* amorphous Ge8Te55Se37: r2SCAN with HSE06's shift (remark: a learned potential made the glass) n (λ = 1550 nm) 4.071
* amorphous 78.5SnO2–11.5ZrO2–4.7In2O3–5.2ZnO (mol%): r2SCAN (remark: a learned potential made the glass) static relative permittivity 14.7
* amorphous 33.3Al2O3–37.3TiO2–29.3ZrO2 (mol%): r2SCAN with HSE06's shift (remark: a learned potential made the glass) calculated Tauc bandgap E_g 4.45 eV, n (λ = 633 nm) 2.023
* amorphous Ge33Se34Te21S12: r2SCAN with HSE06's shift (remark: a learned potential made the glass) n (λ = 1550 nm) 2.914